First-principles data

Q: What does GGA-PBE give for RbNaTa₂O₆ (P4/mmm)?
A: The density ρ is 7.217 g/cm^3, the mean nearest-neighbor separation is 2.166 angstrom, the cell length a is 4.025 angstrom, the unit cell dimension c is 8.043 angstrom and the mean bond length between the Rb site and its 12 nearest neighbours is 2.882 angstrom.

Task: estimate the GGA-PBEsol result for Hg₂PCl (R3m).
Answer: density ρ 6.971 g/cm^3, mean nearest-neighbor separation 2.532 angstrom, cell length a 4.276 angstrom, unit cell dimension c 21.10 angstrom and mean bond length between the Cl site and its 4 nearest neighbours 2.868 angstrom